First-principles data

compound  space group  system  method  remark  result
gaseous CF3CH=CHCF3  -  name: (E)-1,1,1,4,4,4-hexafluoro-2-butene  r2SCAN-D4//ωB97X-D3(BJ)  -  adiabatic ionization energy 11.16 eV
OH adsorbed on hydroxylated monoclinic ZrO2(-111), with 4.5 bridging OH per nm²  -  coverage 0.75 × 10¹⁴ cm⁻², molecular state  RPBE-D3//r2SCAN+rVV10  not checked against measurements  adsorption energy (negative if bound) -1.35 eV
SiCl4 adsorbed on bare Ge(111), with adatoms and rest atoms (2×2)  -  coverage 0.60 × 10¹⁴ cm⁻², molecular state  ωB97M-V//r2SCAN+rVV10  the same calculation in r2SCAN+rVV10 missed its lab check; at best metastable, as a reacted form is lower in r2SCAN+rVV10  adsorption energy (negative if bound) -0.60 eV
Al(CH3)F2* → AlF2* + CH3* on Al-terminated γ-TiAl(110)  -  -  harmonic transition-state theory on optB88-vdW//rev-vdW-DF2  the same calculation in rev-vdW-DF2 missed its lab check on barriers; only an estimate, as no saddle converged  log10 of the forward rate constant in s⁻¹ (200 °C) 4.2; log10 of the forward rate constant in s⁻¹ (300 °C) 5.7; log10 of the forward rate constant in s⁻¹ (400 °C) 6.8; log10 of the backward rate constant in s⁻¹ (300 °C, per site at unit coverages) 10.1; log10 of the reaction probability per collision from the gas (300 °C) 0.0
Al  #225  Al-site Pd at the (111) ISF, with respect to the same site in the bulk  PBEsol on rescaled r2SCAN geometries (VASP)  not checked against measurements  site energy (1.2 Å from the fault's middle, in hexagonal stacking) 0.061 eV; site energy (3.5 Å from the fault's middle, in cubic stacking) 0.082 eV; site energy (5.8 Å from the fault's middle, in cubic stacking) -0.047 eV
AlN  -  B incorporated on the N sublattice (B_N)  G0W0@r2SCAN + r2SCAN relaxation energies  the host's gap may be too narrow; not converged with the cell's size; not checked against measurements  transition level above valence band (-1/-2) 4.08 eV
gas-phase reaction H2O + cyclo[NHSiH2NHSiH2] → NH2SiH2NHSiH2OH  -  second reactant: a molecular model of a silazane ring of two Si; surface modeled: silicon nitride  ωB97M-V//ωB97X-D3(BJ)  -  Eckart tunneling factor at the highest transition state (100 °C) 1.2; Eckart tunneling factor at the highest transition state (200 °C) 1.1; Eckart tunneling factor at the highest transition state (300 °C) 1.1; Eckart tunneling factor at the highest transition state (400 °C) 1
elementary step CH3NH2* → CH2NH2* + H* over the silicon-terminated (021) facet of C49-phase TiSi2 (axis convention a < c < b)  -  -  r2SCAN+rVV10//rev-vdW-DF2  the same calculation in rev-vdW-DF2 missed its lab check  activation barrier from the adsorbed reactant 1.20 eV; energy of the transition state relative to the gas-phase reactant 0.08 eV